Formula	Case	Method	Remark	Result
one S atom filling a monovacancy 4.6 Å beneath the Nb(110) surface	-	r2SCAN+rVV10 on rescaled rev-vdW-DF2 geometries	the same calculation in rev-vdW-DF2 missed its lab check on pure metals	S_Nb defect formation energy with chemical potentials from gas-phase H₂S minus H₂ for S and the elemental solid for Nb -0.63 eV
one Mo atom filling a single Si vacancy in the top atomic layer of the Si-terminated (111) facet of NiSi₂	Mo moves off-site on relaxation	RPBE on rescaled rev-vdW-DF2 geometries	the same calculation in rev-vdW-DF2 missed its lab check on pure metals	formation energy of substitutional Mo on the Si site (referenced to the elemental solids) 0.26 eV; segregation energy E_seg with respect to the same type of site at a depth of 4.6 Å (negative if this site is favoured) -0.41 eV
substitutional N on one Si site 3.1 Å below the Si-terminated PtSi(011) surface	shortest axis b, longest axis c, nitrogen relaxes out of the lattice site	RPBE on rescaled rev-vdW-DF2 geometries	the same calculation in rev-vdW-DF2 missed its lab check on pure metals; a host atom moved far off its site; metastable, as the impurity lies lower away from the site	formation energy of substitutional N at the Si site relative to NH₃(g) − 3/2 H₂(g) and Si(s) 3.45 eV
single Ti-for-Ir substitution 0.3 Å under the mixed Al–Ir termination of IrAl(110)	-	BEEF-vdW on rescaled rev-vdW-DF2 geometries	the same calculation in rev-vdW-DF2 missed its lab check on pure metals	formation energy of substitutional Ti on the Ir site (referenced to the elemental solids) 0.50 eV; segregation energy E_seg with respect to the same type of site at a depth of 4.4 Å (negative if this site is favoured) -1.12 eV